DFT results

Ge₄Sn₂S₃Se₃ [Cm, No. 8]; MACE-MPA-0 (machine-learned potential) (remark: doubtful: it relaxed to a cell whose proportions differ from the given one's by over 8%; without LO-TO splitting); top optical phonon: 255 cm⁻¹
Gd₄PtHg₂Ga [Pmmm, No. 47]; r2SCAN meta-GGA (remark: without LO-TO splitting); top optical phonon: 144 cm⁻¹
C₅H₁₂N₂S [P2₁/c, No. 14], at p = 2 GPa; MACE-MPA-0+D3(BJ) (machine-learned potential) (remark: without LO-TO splitting); top optical phonon: 3192 cm⁻¹
Nb3Fe8Zn [P3m1]; PET-OMat-S (machine-learned potential) (remark: not the ground state; without LO-TO splitting); top optical phonon: 355 cm⁻¹
Sn₂CdS₃ [I4/mmm, No. 139]; rVV10 (remark: without LO-TO splitting); top optical phonon: 241 cm⁻¹
ZnInPS [R3m, No. 160]; GGA-PBEsol (remark: without LO-TO splitting); top optical phonon: 343 cm⁻¹
InAlB₂N₄ [P3m1, No. 156]; GGA-PBEsol (remark: without LO-TO splitting); top optical phonon: 1141 cm⁻¹
Pb₃SnO [Pm3̄m, No. 221]; GGA-PBEsol (remark: without LO-TO splitting); top optical phonon: 101 cm⁻¹